Simulation summary

Formula & Symmetry & Case & Method & Remark & Result \\
\hline
(101) surface of α-cristobalite SiO$_2$ with a single-silanol density of 4.9 nm⁻² & - & C atom (in a molecule with no bond to the surface; bonded to 3 H and O) of intact adsorbed Hf(MeCp)2Me(OMe), surface coverage 0.61 nm⁻² & r2SCAN ΔSCF on r2SCAN+rVV10 geometries & not checked against measurements & core-level C 1s binding-energy shift (relative to C bonded to 3 H and O in gaseous Hf(MeCp)2Me(OMe)) -0.16 eV; initial-state part of the C 1s shift (relative to C bonded to 3 H and O in gaseous Hf(MeCp)2Me(OMe)) 0.47 eV; final-state (screening) part of the C 1s shift (relative to C bonded to 3 H and O in gaseous Hf(MeCp)2Me(OMe)) -0.63 eV \\
4H-SiC & P63mc & Ca on Si's site, on the quasi-cubic site of Si, net spin 1 μB at charge -1 and 0 μB at charge -2 & hybrid DFT (HSE06) & such energies were too low in their lab check & vertical emission energy for radiative capture of an electron by the defect in charge state -1 1.13 eV; E$_{opt}$ (vertical), electron photoionization to the conduction band from charge -2 1.99 eV; vertical emission energy for recombination of a valence band hole with the defect in charge state -2 1.15 eV; vertical optical transition energy for hole ionization at q = -1 2.01 eV \\
amorphous WO3 with 4.1 OH per nm² (a model of tungsten's native oxide) & - & reaction Hf(OiPr)4 → Hf(OiPr)3* + OiPr* (Hf(OiPr)4 = tetraisopropoxohafnium), 1.46 nm² cell & r2SCAN+rVV10 & this method missed its lab check on barriers; one patch of a glass that a learned potential made & activation barrier from the adsorbed state 0.95 eV; TS energy relative to separated reactants -1.50 eV \\
hydroxylated (001) face of anatase-phase TiO$_2$ bearing 4.7 terminal OH groups per square nanometer & - & C atom (in C2H5S; bonded to 3 H and C) of the adsorbed product of the step OH* + EtSH → SEt* + H2O, surface coverage 0.78 nm⁻² & PBEsol ΔSCF on r2SCAN+rVV10 geometries & not checked against measurements; the real surface's full reconstruction is left out; the product may have lower forms & binding-energy shift of the C 1s photoelectron peak relative to C attached to 3 H and one C in gaseous ethanethiol -1.11 eV \\
the reaction cyclo[CH(SiCl)CHCHCHCH]* → cyclo[CH(Si)CHCHCHCH]* + Cl* on Si-terminated CoSi2(111) & - & - & r2SCAN+rVV10//rev-vdW-DF2 & not checked against measurements & reaction energy relative to isolated adsorbed species, without coadsorbate interactions -0.15 eV \\
anatase TiO$_2$ supercell of 8 formula units with 1 Ga and 1 Sb substituting for Ti & - & lowest-energy configuration found, zero stress & HSE06 on r2SCAN+rVV10 geometries & the same calculation in r2SCAN+rVV10 missed its lab check; these methods wrongly put other TiO2 phases below rutile & E$_{rel}$ (rutile reference) -15.3 meV per formula unit \\
diamond cubic silicon & - & (B$_{Si}$ + Sn$_{Si}$) complex, charge-state-specific ground-state geometry & DD-r2SCAN & - & relaxation volume in charge state -1 with the Fermi level at the valence band maximum -5.8 Å^3; relaxation volume in charge state -1 with the Fermi level at the conduction band minimum -3.1 Å^3; dE_f/dε_∥ ((001) biaxial strain, tension positive, charge state -1, E$_F$ = E$_{VBM}$) 45 meV/%; strain sensitivity of the defect formation energy under [110] uniaxial tensile stress, signed minimum over orientations (q = -1, Fermi level at VBM) 16 meV/%; max. dE_f/dε over orientations (uniaxial stress ∥ [110], tensile ε > 0, q = -1, E$_F$ = E$_{VBM}$) 26 meV/% \\
electron-impact dissociative attachment of CF$_3$CH$_2$I gas forming CF$_3$CHI and H⁻ & - & parent molecule: 1,1,1-trifluoro-2-iodoethane & B2GP-PLYP-D3(BJ)//ωB97X-D3(BJ) & not checked against measurements & thermochemical threshold E$_{th}$(0 K) 3.68 eV \\
LaSi2 & I41/amd & La on Si's site & r2SCAN + dilute-defect thermodynamics & not checked against measurements & effective formation energy at 300 °C in the stoichiometric crystal 5.86 eV; effective formation energy at 300 °C with 0.2 at.% excess La 3.59 eV; effective formation energy at 300 °C with 0.2 at.% excess Si 7.00 eV \\
a-InGaZnO$_4$ at a low density of 4.75 g/cm³ & - & H atom (neighbours Ga at 1.60 Å (which has 3 O), Zn at 2.05 Å (4 O); nearest O at 2.78 and 2.83 Å) at interstitial H (charge -1; as H on metal; nearest metals Ga at 1.6 Å, Zn at 2.1 Å, Ga at 3.2 Å, Zn at 3.4 Å and In at 3.7 Å) & HSE06 on r2SCAN geometries & such values missed their lab check, which had only other elements; a learned potential made the glass; usually not the lowest form at this charge & ²H quadrupolar coupling constant (C_Q) 0.066 MHz; quadrupolar asymmetry 0.23 \\
reaction SiCl(OH)$_2$⁺(g) → Si(OH)$_2$(g) + Cl⁺(g) & - & - & ωB97M-V//ωB97X-D3(BJ) & not checked against measurements & 0 K dissociation energy 8.54 eV \\
fcc aluminum & - & point defect Pt$_{Al}$ & RPBE & the same calculation in PBEsol missed its lab check & isotropic elastic dipole (positive for lattice expansion) -3.1 eV \\
HfO$_2$ (hafnium oxide) & Pca2$_1$ & (v$_{Hf}$ + v$_{O}$) complex, charge -1, spin 1/2, on the O site with 3 Hf at a mean 2.10 Å, about C1 symmetry, nucleus: Hf with 7 O at 2.03 to 2.25 Å, 2.08 Å from the atom with the most spin & DD-PBE0 on HSE06 geometries & this charge is never the stable one; the electron may be partly the host's own & net unpaired spin inside the atomic Voronoi polyhedron -0.013 electrons \\
Co(0001) (clean surface) & - & reaction Hf(NMe2)4 → C8H23HfN4* + H* (by C-H scission; Hf(NMe2)4 = tetrakis(dimethylamido)hafnium) at a full inhibitor layer of aniline (bound by aniline → C6H6N* + ½ H2; 2.0 per nm²), 1.47 nm² slab cell, gas phase at 10 Pa & transition-state theory on rev-vdW-DF2//r2SCAN+rVV10 & not checked against measurements; an unconfirmed saddle; the inhibitors move aside, over an unknown barrier; with estimated vibrations & activation energy of the reaction from the adsorbed state, from the local Arrhenius slope at 250 °C 0.69 eV; decadic logarithm of the rate coefficient in s⁻¹ for reaction out of the adsorbed state at 250 °C 3.3; log10 of the rate constant of the reverse reaction in s⁻¹ at 250 °C 11.2; log10 of the reactive sticking coefficient at 250 °C -7.6 \\
Ir (iridium) & Fm$\bar{3}$m & free-standing [111] NW (diameter 0.44 nm), 7-atom repeat unit, competing spin configuration, largest atomic moment 0.79 μB, sum of moments 4.16 μB & PBEsol on rescaled r2SCAN geometries & - & ΔE per 7-atom cell with respect to the magnetic configuration with moments of up to 1.41 μB totalling 7.34 μB 0.062 eV \\
formation of MoNF$_4$* and HF* from Mo(HF)NF$_4$* on the Mo/N-terminated (001) facet of β-phase Mo$_2$N & - & - & optB88-vdW//rev-vdW-DF2 & this method puts whole depositions too far uphill & reaction energy relative to isolated adsorbed species, without coadsorbate interactions -1.24 eV \\
amorphous InZnO_x (In/Zn = 1/2) & - & O atom (bonded to 1 In and 3 Zn; 3.10 Å from the defect) at interstitial H (charge -1; as a hydroxyl; nearest metals Zn at 2.4 Å, In at 2.4 Å, In at 2.8 Å, Zn at 3.0 Å and In at 3.0 Å) & LAK on r2SCAN geometries & such values missed their lab check; a learned potential made the glass; it may ionize in a larger cell; metals trap two of the electrons, and in HSE06 such forms are almost never as stable as charge +1 & ¹⁷O quadrupolar coupling constant C_Q -3.41 MHz \\
lone manganese atom on a free-standing one-layer 1H-TaS$_2$ membrane with one vacant S column (two S atoms missing) & - & - & rev-vdW-DF2 & not checked against measurements; assumes that the spin changes freely & cross-layer diffusion barrier starting at the landing site 1.82 eV \\
clean (010) face of orthorhombic NiSi (Pnma, shortest axis b) & - & C atom (bonded to 3 H and N; one of 6 alike) of intact adsorbed SiH(NMe2)3, surface coverage 0.89 nm⁻² & RPBE ΔSCF on r2SCAN+rVV10 geometries & not checked against measurements; the thin slab distorts; the surface is metastable, as it has a lower form; at best metastable, as a reacted form is lower; the hole is probably overscreened in this small cell; a charge-transfer final state, so the main line may lie higher & work-function-corrected C 1s BE shift (adsorbate-free surface Φ added) relative to C coordinated to 3 H and one N in tris(dimethylamino)silane (TDMAS) vapor 0.07 eV \\
decomposition of surface-bound CH$_3$C(CH$_2$)OH to surface-bound CH$_3$C(CH)OH and hydrogen adatom on Ru(10$\bar{1}$1) & - & - & optB88-vdW//rev-vdW-DF2 & not checked against measurements & reaction energy relative to isolated adsorbed species, without coadsorbate interactions -0.34 eV \\
TaSi2 & P6222 & interstitial Cl & RPBE & not checked against measurements; a host atom left its site as it relaxed & formation energy relative to the most stable Cl site in the extreme Ta-rich limit, where a native defect has zero formation energy 4.60 eV; formation energy relative to the most stable Cl site in the extreme Si-rich limit, where a native defect has zero formation energy 3.94 eV; ΔE$_f$ relative to the most stable Cl site (midpoint chemical potentials) 3.66 eV \\
oxygen vacancy near the a-SiO$_2$/a-InGaZnO$_4$ interface & - & 5.9 Å into the amorphous SiO2 from interface 2, total charge 0, reaction: Si-Si + a free H atom → Si• + H-Si, or a bridge of H & RPBE & one path at one site in one model; the start is hardly a minimum; not checked against measurements & forward activation energy 0.06 eV \\
Ce-alloyed polar Pca2₁ HfO$_2$ with Ce on 37.5% of cation sites & - & unstressed, disorder represented by a single Hf$_{20}$Ce$_{12}$O$_{64}$ quasirandom cell & hybrid DFT (HSE06) & not checked against measurements; the polar phase is strongly distorted & bulk modulus K (VRH) 189 GPa; isotropic aggregate shear modulus, (G$_V$ + G$_R$)/2 84 GPa \\
polar orthorhombic (Pca21) ZrO2 with Sn on 18.8% of the cation sites & - & stress-free, one quasi-random Zr26Sn6O64 cell & DFT (r2SCAN) & not checked against measurements; uncertain, as one strain is very soft & bulk modulus K (VRH) 134 GPa; isotropic aggregate shear modulus, (G$_V$ + G$_R$)/2 86 GPa \\
dangling bond on an N atom bonded to two Si and one Ga, near Si$_3$N$_4$/polar-GaN interfaces & - & 1.1 Å deep in a-Si$_3$N$_4$ on Ga-face GaN (0001), interface 1 & TASK & one site in one model; one charge is only metastable; the glass itself may hold the carrier; the same calculation in HSE06 missed its lab check & (+1/0) charge transition level above the VBM of GaN 0.48 eV \\
the aqueous cleavage of the Ge-O bond of Ge(OH)3-OGe(OH)3 (a cluster model of GeO2) by NH2OH (by its O) & - & 3 further explicit waters, etchant at 1 mol/L, associative path & r2SCAN-D4/SMD//B3LYP-D4 & this method missed its lab check & ΔG(separated reactants → reactant complex) at 25 °C 1.3 kJ mol⁻¹; first transition-state free energy referenced to the reactants at infinite separation (germanium–oxygen bond formation, 25 °C) 20.5 kJ mol⁻¹; Gibbs free energy of the first intermediate (adduct) relative to the separated reactants at 25 °C -4.7 kJ mol⁻¹; Gibbs energy ΔG of transition state 2 (transfer of hydrogen) relative to the infinitely separated reactants at 25 °C 34.6 kJ mol⁻¹; Gibbs energy ΔG of the 2nd intermediate (addition complex) relative to the infinitely separated reactants at 25 °C 33.3 kJ mol⁻¹; ΔG(TS3, Ge–O cleavage) vs. separated reactants at 25 °C 42.6 kJ mol⁻¹ \\
the gas-phase dissociative electron attachment e⁻ + AlCl(OH) → AlCl⁻ + OH & - & - & B2GP-PLYP-D3(BJ)//ωB97X-D3(BJ) & not checked against measurements & thermochemical threshold E$_{th}$(0 K) 3.33 eV \\
rearranged form of bare β-Ga2O3(010), after adsorbing 15.3 HF per nm² & - & reaction HF(g) → HF(surface, split or whole), 1.37 nm² cell & RPBE//r2SCAN+rVV10 & not checked against measurements; a rebuilt layer, which a real surface needn't reach & mean ΔE$_{rxn}$ from zero up to this coverage -0.85 eV; mean differential reaction energy over the coverage step from 10.2 per nm² to this coverage -0.53 eV \\
reaction Al(C2H5)(Cp)* → Al(Cp)* + C2H5* on Al-terminated RuAl(100) & - & - & RPBE//rev-vdW-DF2 & this method puts whole depositions too far uphill & reaction energy relative to isolated adsorbed species, without coadsorbate interactions -0.16 eV \\
Mo(110) (clean surface) & - & reaction RuCpEt(CO)2 → Ru(C5H5)Et(CO)* + CO* (RuCpEt(CO)2 = dicarbonyl(cyclopentadienyl)(ethyl)ruthenium), 1.12 nm² supercell & rev-vdW-DF2//r2SCAN+rVV10 & r2SCAN+rVV10 missed its lab check on barriers & activation barrier from the adsorbed state 0.15 eV; TS energy relative to separated reactants -3.71 eV \\
all-amorphous HfO$_2$-on-Al$_2$O$_3$ stack & - & Hf atom (bonded to 5 O at 1.99 to 2.12 Å; 2.4 Å from the defect's centre; 0.4 Å into the amorphous HfO2 from the interface) at an O vacancy (charge 0; 1.9 Å into the amorphous Al2O3 from the interface) in a stack & r2SCAN ΔSCF on HSE06 geometries & atoms' shifts narrowly missed their lab check; one small model of the interface; the frozen core made Hf's shifts 21% too large in test molecules & change in the same atom's Hf 4f binding energy on introducing the defect -0.40 eV \\
bare W(110) slab & - & I atom (bonded to Hf, and to 3 W of the surface; one of 2 alike) of intact adsorbed HfI4, surface coverage 0.88 nm⁻² & r2SCAN on r2SCAN+rVV10 geometries & partly dissociated, with a bond stretched by over 18% & atoms-in-molecules (AIM) charge on I in the ground state -0.46 e; final-state Bader charge of I, including the core-hole charge -0.12 e; Bader electron gain ΔN of the adsorbate in response to core ionization (overestimates the transferred charge) 0.75 \\